Calculated properties

Crystal; Symmetry; System; Theory; Remark; Conduction band minimum below the vacuum level [eV]; measured
2H β-gallium selenide; -; sheet, 1 layer; MS2; -; 3.58; GaSe (phase not stated): electron affinity = 3.35 eV
PbSnSSe; R3m; (11-20) face, 4.2 Å film; PBEsol; -; 3.39; -
HgP4; P21/c; (010) face, 7.8 Å film; r2SCAN; -; 4.45; -
GeSb2STe3; R3m; sheet, 2 layers; LAK; doubtful; 4.25; -